First-principles data

the net reaction W(CO)₆(gas) + 6 O₃(gas) → W(solid) + 6 CO₂(gas) + 6 O₂(gas) was studied in ωB97M-V with measured sublimation enthalpies (remark: this method missed its lab check), where its reaction enthalpy at 298 K equals -26.44 eV. the reaction Co(iPr-amd)2(g) + 12 Zn(C2H5)2(g) → Co(s) + 12 Zn(g) + 30 C2H4(g) + 4 HCN(g) + 15 H2(g) (iPr-amd: N,N'-diisopropylacetamidinate) was studied in ωB97M(2) with measured sublimation enthalpies (remark: the same calculation in ωB97M-V missed its lab check), where its reaction enthalpy at 298 K equals 36.06 eV. the reaction 1/2 [Cu(Me-amd)]2(g) + [Al(CH3)2Cl]2(g) → Cu(s) + Al(Me-amd)Cl2(g) + Al(CH3)3(g) + CH3(g) (Me-amd: N,N'-dimethylacetamidinate) was studied in CCSD(T) with measured sublimation enthalpies, where its reaction enthalpy at 298 K equals 1.43 eV. Within CCSD(T) with measured sublimation enthalpies, the reaction Rh(C2H4)2Cp(g) + 5 NH3(g) → Rh(s) + 2 C2H4(g) + 5 HCN(g) + 15/2 H2(g) is found to have a reaction enthalpy at 298 K of 7.99 eV. Within CCSD(T) with measured sublimation enthalpies and rev-vdW-DF2's formation energy of the solid, the reaction WOCl4(g) + 3 SiH3N(CH3)2(g) → WSi2(s) + SiCl4(g) + 2 CH3NCH2(g) + HCN(g) + CO(g) + 8 H2(g) is found to have a reaction enthalpy at 298 K of 1.89 eV. the reaction Ni(acac)2(g) + 3/2 HCHO(g) → Ni(s) + 3 C2H2(g) + 11/2 CO(g) + 11/2 H2(g) (acac: acetylacetonate) was studied in CCSD(T) with measured sublimation enthalpies, where its reaction enthalpy at 298 K equals 10.21 eV. the reaction Mo(CH2CHCHCH2)3(g) + 2 (CH3)3CNH2(g) → Mo(s) + 2 CH3C(CH2)CH3(g) + 4 CH3CHCH2(g) + N2(g) was studied in ωB97M-V with measured sublimation enthalpies (remark: this method missed its lab check), where its reaction enthalpy at 298 K equals -1.18 eV.